Simulation summary

formula; space group; system; theory; remark; result
Ru; P63/mmc; B-O pair (interstitial B and interstitial O), 96-site supercell, 1.55 Å apart, sharing 3 host neighbours, B beside 6 Ru, O beside 4 Ru; r2SCAN; "not checked against measurements; may not be converged with the cell's size"; binding energy (positive for attraction) -1.228 eV
amorphous indium gallium oxide with an atomic In:Ga ratio of 1:2; -; O atom (neighbours Ga at 1.88 Å (which has 4 O), Ga at 1.96 Å (5 O), Ga at 2.03 Å (5 O), In at 2.33 Å (6 O)), defect-free, quenched sample 3, 1 eV broadening, energy scale calibrated to ZnO's measured peak; r²SCAN with half a core hole; "such values missed their lab check; a learned potential made the glass"; "O K-edge onset energy (σ = 0.25 Mb) 533.34 eV; normalized first moment of the O K-edge XAS spectrum over 528–548 eV 539.30 eV; O K-edge XANES peak energy (peak 1 of 3) 535.1 eV; O K-edge NEXAFS peak energy (2nd peak out of 3) 538.2 eV; O K-edge photoabsorption peak location (no. 3 of 3) 545.2 eV"
amorphous InGaZnO₄ surface with 6.9 OH groups per nm²; -; band of the O-H stretch of weakly hydrogen-bonded OH bonded to Ga (one mode per cell) at the reacting site after the step O-H* + AlMe3 → O-AlMe2* + CH4, 1.2 nm² cell; PBEsol; "such values missed their lab check in r2SCAN+rVV10; one small patch, and a learned potential made the glass; the product may have lower forms"; harmonic vibrational wavenumber ν̃ 3602 1/cm
hydroxylated α-Al2O3(0001), with 5.1 terminal OH and 5.1 bridging OH per nm²; -; "N atom (in C9H24HfN3; bonded to 2 C and Hf; one of 3 alike) of the adsorbed product of the step O-H* + Hf(NEtMe)4 → O-Hf(NEtMe)3* + HNEtMe, coverage 0.73 per nm²"; r²SCAN ΔSCF on r²SCAN+rVV10 geometries; "its lab check passed, but had no case like this; the product may have lower forms"; N 1s binding energy (referenced to the vacuum level of the adsorbate-free surface, calibrated to one measured line) 402.45 eV
amorphous Ga-Zn oxide (Ga:Zn = 5:1); -; "O atom (bonded to 2 Ga and 1 Zn; 2.87 Å from the defect) at an O vacancy (charge 0; the missing O was bonded to 2 Ga and 1 Zn; nearest metals Ga at 1.3 Å, Zn at 1.8 Å, Ga at 2.4 Å, Ga at 2.9 Å and Zn at 3.5 Å)"; r2SCAN; "such values missed their lab check; a learned potential made the glass"; "nuclear quadrupole coupling constant C_Q of ¹⁷O 5.97 MHz; quadrupolar asymmetry parameter ηQ 0.36"
fluorine-modified reconstructed m-HfO₂(001), with O replaced by 2 F (5.7 per 100 Å²); -; recoil ejection of F from the surface, kick along the outward normal to the F atom, which has 1 F-Hf bond to the surface and is outermost, 1.06 nm² cell at 0 K; r2SCAN; on a coarse k-mesh that may miss the band edges; calculated band gap Eg of the slab prior to recoil 4.28 eV
α-cristobalite SiO₂(101) with a single-silanol surface concentration of 4.9 × 10¹⁴ cm⁻²; -; "reaction Ge-O-H* + SiH3(NiPr2) → Ge-O-SiH3* + HNiPr2 (next cycle's ligand exchange; following O-H* + GeCl4 → O-GeCl3* + HCl and then O-GeCl3* + H2O → O-GeCl2(OH)* + HCl and then O-GeCl2(OH)* + H2O → O-GeCl(OH)2* + HCl and then O-GeCl(OH)2* + H2O → O-Ge(OH)3* + HCl; the grafted Ge is bonded to one O of the surface), 1.63 nm² cell"; RPBE//r²SCAN+rVV10; "r2SCAN+rVV10 missed its lab check on barriers; a higher saddle may lie on the way; the saddle covers only a later part of the step"; "activation energy, taken as the largest minimum-to-saddle rise 0.27 eV; E(TS) − E(separated reactants) 0.59 eV; overall barrier Eb (biggest climb from any state to a downstream state, up to and including desorption) 0.59 eV"
diamond cubic Si; Fd-3m; In on Si's site next to S on Si's site, charge 0, spin 1/2, about C3v symmetry, nucleus: Si with 4 Si at 2.35 to 2.36 Å, 5.86 Å from the atom with the most spin, mean of 3 alike; HSE06; probably depends on the cell's size; "net unpaired spin inside the atomic Voronoi polyhedron 0.004 electrons; net s-electron spin within the atom's projector augmented-wave sphere 0.002 electrons; atomic p spin population ρp (PAW sphere) 0.001 electrons"
bare molybdenum (110) substrate; -; band of the antisymmetric C-H stretch of CH3 bonded to Mo and Si (2 modes per cell) at the reacting site before the step Cl* + SiMe3* → SiMe3Cl (earlier: SiMe3Cl dissociates at its bond to Cl), 1.1 nm² cell; r²SCAN+rVV10; such values missed their lab check in r2SCAN+rVV10; "intensity-weighted band centre (harmonic) 3103 1/cm; anharmonic wavenumber estimated from a Morse potential 2972 1/cm; harmonic wavenumber with deuterium substituted for hydrogen 2299 1/cm"
BPSG with an atomic ratio B:P:Si = 3:2:14 (modeled as Si₂₈B₆P₄O₇₅); -; reaction Si-O + HCl → Si-Cl + H-O of one molecule with one Si-O bond, at one 1.61 Å bond picked for a low transition state, with the attacked Si bonded to 4 O, and the leaving O to 2 Si at an angle of 140° to the bond, at the transition state; r²SCAN+rVV10; "the glass is a bond-switching model; the highest of 2 saddles; the attacked bond doesn't fully break"; "attacked-Si Bader charge 3.26 e; Bader charge on the leaving O atom -1.54 e; QTAIM charge of the molecule's Cl atom -0.72 e; net Bader charge on the transferring H 0.70 e"
O dangling bond (backed by one Si) with added H near the interface of amorphous SiO2 on monolayer MoS2; -; 0.7 Å into the amorphous SiO2 from interface 2; HSE06+D3(BJ); "one site in one model; includes a wider rearrangement of the stack; a lower structure may be missing; this method missed its lab check"; passivation energy relative to molecular H₂, EF at mid-gap of single-layer MoS₂, negative when exothermic -2.52 eV
HF₂⁻-induced Si–Si cleavage of SiF₃-Si(OH)₃ in water (cluster model for Si); -; 3 further explicit waters, etchant at 1 mol/L, associative path; ωB97M-V/C-PCM//B3LYP-D4; this method missed its lab check; "relative Gibbs energy of the pre-reactive complex (25 °C, separated reactants as zero) 0.8 kJ/mol; ΔG(INT1, adduct) at 25 °C relative to separated reactants -14.0 kJ/mol; free energy of the second transition state (Si–F bond formation and hydrogen transfer) with respect to the isolated reactants at 25 °C 1.2 kJ/mol; ΔG(separated reactants → adduct Int2) at 25 °C -6.4 kJ/mol; ΔG(TS3) vs. separated reactants, Si–Si bond breaking, T = 25 °C 29.7 kJ/mol; relative Gibbs energy of IM3 at 25 °C (bond broken, new group bound to the center, separated reactants = 0) 21.5 kJ/mol"